Computed values

rhombohedral TaVMoC2 (R3m) by r2SCAN => mean density of states in a window of roughly ±0.2 eV centred on EF 0.615 states/eV per atom